Computed values

crystal  system  theory  remark  d_O-Si [Å]  substrate–adsorbate bond distance d(O–Si) [Å]
α-cristobalite SiO2(101) with 4.9 single silanols per nm²  surface O atom (bonded to Si, and to Si of the adsorbate; 0.3 Å below the adsorbate-free surface's top heavy atom) beside the adsorbed product of the step O-SiHMe2* + O3 → O-SiMe2(OOOH)* (earlier: SiH2Me2 binds at O-H and loses H as H2), coverage 0.61 per nm²  r2SCAN+rVV10  the product may have lower forms  1.61  1.65